Ag₂Sb (C2/c) was studied in SOGGA11, where its bulk modulus equals 65 GPa.
Tl2SBr3Cl3 (Fmm2) was studied in LC-ωPBE, where its bulk modulus equals 14 GPa.
Si₆Sn₂CGe₃ (Fmm2) was studied in HSE, where its bulk modulus equals 80 GPa.
Within PET-OMAD-S (machine-learned potential), InZr₂As (R3m) is found to have a bulk modulus of 95 GPa.
Within PET-OMAD-S (machine-learned potential), RuTiWTa (F4̄3m) is found to have a bulk modulus of 227 GPa.
Within rVV10, Ti3S5Se (Cm) is found to have a bulk modulus of 41 GPa.
Within r²SCAN, PtNiSi (F-43m) is found to have a bulk modulus of 207 GPa.
Within GGA-PBEsol, Al₄CdMgO₈ (F4̄3m) is found to have a bulk modulus of 188 GPa.
Within PET-MAD-S 1.6 (machine-learned potential), Ga₂AgAsSe₂ (I4̄m2) is found to have a bulk modulus of 56 GPa.
Within GGA-PBEsol, NbLaSr₂O₆ (R3̄) is found to have a bulk modulus of 125 GPa.
Within HSE, Ru₄Sr₂Si₂AsP (Amm2) is found to have a bulk modulus of 86 GPa.
Within GGA-PBEsol, Pd₅Os (Cmmm) is found to have a bulk modulus of 235 GPa.
Ti2VCu (P42/mmc) was studied in PET-MAD-S 1.6 (machine-learned potential), where its bulk modulus equals 118 GPa.
Hf2CrMn2Fe (C2/m) was studied in MACE-MPA-0 (machine-learned potential), where its bulk modulus equals 172 GPa.
RhFe₂Cr (I4/mmm) was studied in MACE-MPA-0 (machine-learned potential), where its bulk modulus equals 149 GPa.
Within GGA-PBEsol, Mg₄STe₃ (P3m1) is found to have a bulk modulus of 39 GPa.
WOI₄ (I4/m) was studied in vdW-DF-cx, where its bulk modulus equals 39 GPa.
Within HSE, Al₂RhRu₂Ti (Cmmm) is found to have a bulk modulus of 230 GPa.
Within SevenNet-l3i5 (machine-learned potential), Na2Au2SnPbO4 (C2) (remark: doubtful: it relaxed to a cell whose proportions differ from the given one's by over 8%) is found to have a bulk modulus of 60 GPa.
NiPd2In3 (P-3m1) was studied in HSE, where its bulk modulus equals 131 GPa.
Within GGA-PBEsol, PtNbTa₂ (Fm3̄m) is found to have a bulk modulus of 232 GPa.
Within PET-OMat-S (machine-learned potential), Sn₅CaTe₆ (C2/m) is found to have a bulk modulus of 41 GPa.
Within r²SCAN, BiScS₂ (P1) is found to have a bulk modulus of 43 GPa.
Within GGA-PBEsol, Sn₂LiNaCl₆ (R3) is found to have a bulk modulus of 16 GPa.
antiperovskite InNi₃C was studied in HSE, where its bulk modulus equals 208 GPa.
Within r²SCAN, Cd₄MgTe₅ (I4̄m2) is found to have a bulk modulus of 40 GPa.
Sn₂Mg₂P₃As (C2) was studied in GGA-PBEsol, where its bulk modulus equals 58 GPa.
LuSb₂O₄Cl (P4/mmm) was studied in GGA-PBEsol, where its bulk modulus equals 88 GPa.
CoNi3Cu2 (P2/m) was studied in GGA-PBEsol, where its bulk modulus equals 209 GPa.
Within GGA-PBEsol, tetragonal PdO (P42/mmc) is found to have a bulk modulus of 182 GPa.
Within optB88-vdW, Ga₂Ir (Fm3̄m) is found to have a bulk modulus of 122 GPa.
CaOCl (C2/m) was studied in MACE-MPA-0+D3(BJ) (machine-learned potential), where its bulk modulus equals 38 GPa.